First-principles data

At the transition-state theory on optB88-vdW//r2SCAN+rVV10 (no better than guessing on published processes) level, the initial uptake of pentakis(dimethylamido)tantalum with no inhibitor on clean Cu(111) vs. SiOCH modelled as methylated a-SiO2 with 2.8 Si-CH3/nm² and 1.4 OH/nm² (precursor at 10 Pa) (remark: r2SCAN+rVV10 missed its lab check on sticking probabilities; first steps on ideal surfaces, not a film's selectivity; one patch of a glass that a learned potential made; the slab may have a lower form; this approach missed its lab check on selectivity; uptake on Cu(111) may be too high) shows a log10 of the uptake rate on Cu(111) over that on SiOCH (150 °C) of 0.0, a log10 of the uptake rate on Cu(111) over that on SiOCH (250 °C) of -0.1 and a log10 of the uptake rate on Cu(111) over that on SiOCH (350 °C) of -0.5.